{"formula": "(100)-oriented monoclinic CoCu surface", "sg": "#12", "case": "thickness t = 12.3 Å", "xc": "DFT (PBE)", "work function [eV]": 4.83}
{"formula": "ordered Mg₀.₅Cd₀.₅", "case": "film with its surfaces parallel to the (110) planes, ~8 Å thick, outermost Cd replaced by Sc", "xc": "DFT (PBE)", "mean distance to the nearest neighbour [Å]": 3.000, "height between the outermost atoms [Å]": 6.361, "distance from a replaced site to the nearest atom of the rest of the film [Å]": 3.003}
{"formula": "monoclinic BiS₄Ta", "sg": "#8", "case": "neutral tantalum-site vacancy, supercell of 36 atoms", "xc": "optB88-vdW", "density of states within about 0.4 eV of the Fermi level [states/eV per atom]": 0.235}
{"formula": "Ge5STe4", "sg": "Cm", "case": "(010) surface, 4.2 Å film", "xc": "HSE06@PBE", "calculated band gap [eV]": 1.24}